Simulation summary

| crystal | symmetry | system | functional | remark | result |
|---|---|---|---|---|---|
| monoclinic ordered Sc0.125Al0.875N | Cm | gadolinium substitutional on aluminum (Gd_Al), alloy with ordered site occupancy, 2a crystallographic site with 4 adjacent nitrogen atoms, 1.91 Å away on average, μi set to the energy per atom of each pure element | HSE06 | the guest's 4f shell is frozen; not checked against measurements | formation energy ΔEf with the Fermi level at the center of the bandgap 1.33 eV; thermodynamically stable charge state at EF = E_VBM + Eg/2 0.00 e; energy of formation for net charge 0 with the electron chemical potential at the VBM 1.33 eV |
| orthorhombic ordered Mg0.5Zn0.5O | Pmc2_1 | argon interstitial defect (Ar_i), ordered alloy, chemical potentials referenced to the elemental phases | rev-vdW-DF2 with HSE06 band edges | a lower state may be missing; not checked against measurements | formation energy ΔEf with the Fermi level at the center of the bandgap 5.09 eV; thermodynamically stable charge state at EF = E_VBM + Eg/2 0.00 e |
| 3R-MoS2 | - | potassium substitutional on molybdenum (K_Mo), Δμi = 0 for all elements, relative to the elemental phases | rev-vdW-DF2 with HSE06 band edges | not checked against measurements | formation energy ΔEf with the Fermi level at the center of the bandgap 6.94 eV; thermodynamically stable charge state at EF = E_VBM + Eg/2 -1 e |
| cubic ordered Mg0.25Zn0.75Se | P-43m | antimony substitutional on selenium (Sb_Se), ordered alloy, chemical potentials referenced to the elemental phases | rev-vdW-DF2 with HSE06 band edges | not checked against measurements | formation energy ΔEf with the Fermi level at the center of the bandgap 2.81 eV; thermodynamically stable charge state at EF = E_VBM + Eg/2 -1 e |
| Mg3CdTe4 | P-43m | La on Cd's site, an ordered alloy, with the pure elements as reservoirs | HSE06 | a lower state may be missing; a hybrid suits this metal reservoir poorly; not checked against measurements | formation energy ΔEf with the Fermi level at the center of the bandgap -1.65 eV; thermodynamically stable charge state at EF = E_VBM + Eg/2 1 e; energy of formation for net charge +1 with the electron chemical potential at the VBM -3.02 eV |
| cubic ordered Mg0.125Zn0.875Se | F-43m | nitrogen substitutional on selenium (N_Se), site 16e of an ordered alloy, neighbours 3×Zn and 1×Mg, ⟨d⟩ = 2.47 Å, all Δμ = 0 (elemental references) | rev-vdW-DF2 with HSE06 band edges | not checked against measurements | formation energy ΔEf with the Fermi level at the center of the bandgap 1.86 eV; thermodynamically stable charge state at EF = E_VBM + Eg/2 -1 e |
| Aurivillius-phase SrBi2Ta2O9 | Cmc21 | Ce on Ta's site, with the pure elements as reservoirs | r2SCAN with HSE06 band edges | not checked against measurements | formation energy ΔEf with the Fermi level at the center of the bandgap 1.46 eV; thermodynamically stable charge state at EF = E_VBM + Eg/2 -1 e |
| monoclinic BiSbTe3 | P2/m | cadmium substitutional on bismuth (Cd_Bi), ordered alloy, chemical potentials referenced to the elemental phases | r2SCAN+rVV10 with HSE06 band edges | an unsure finite-size correction; not checked against measurements | formation energy ΔEf with the Fermi level at the center of the bandgap -0.29 eV; thermodynamically stable charge state at EF = E_VBM + Eg/2 -1 e |
| InAl3P4 | P-43m | Ca on In's site, an ordered alloy, with the pure elements as reservoirs | r2SCAN with HSE06 band edges | not checked against measurements | formation energy ΔEf with the Fermi level at the center of the bandgap 0.14 eV; thermodynamically stable charge state at EF = E_VBM + Eg/2 -1 e |
| cubic ordered In0.25Al0.75As | P-43m | magnesium substitutional on aluminum (Mg_Al), ordered alloy, chemical potentials referenced to the elemental phases | rev-vdW-DF2 with HSE06 band edges | not checked against measurements | formation energy ΔEf with the Fermi level at the center of the bandgap 0.17 eV; thermodynamically stable charge state at EF = E_VBM + Eg/2 -1 e |
| α-TeO2 | P41212 | Rh on Te's site, with the pure elements as reservoirs | r2SCAN with HSE06 band edges | not checked against measurements | formation energy ΔEf with the Fermi level at the center of the bandgap 2.21 eV; thermodynamically stable charge state at EF = E_VBM + Eg/2 -1 e |
| rhombohedral TiBaO3 | - | scandium substitutional on barium (Sc_Ba), Δμi = 0 for all elements, relative to the elemental phases | rev-vdW-DF2 with HSE06 band edges | not checked against measurements | formation energy ΔEf with the Fermi level at the center of the bandgap -0.18 eV; thermodynamically stable charge state at EF = E_VBM + Eg/2 1 e |